Computed values

Within DFT-PBEsol, a (1 1 0) slab of RbSnCl2I [P-1] (13.8 Å film) is found to have an ionisation energy of 5.99 eV.

Within DFT-PBEsol, a (0 1 0) slab of magnesium silver indium sulfide (Mg2AgInS4) [Cm] (4.1 Å film) is found to have an ionisation energy of 6.01 eV.

Within DFT (LDA), the (11-20) surface of HgZn2Te3 [P3m1] (4.4 Å film) is found to have an ionisation energy of 5.56 eV.

Within r2SCAN+rVV10, a (1 0 0) slab of BaCoTe2O8 [C2/m] (8.5 Å film) is found to have an ionisation energy of 6.13 eV.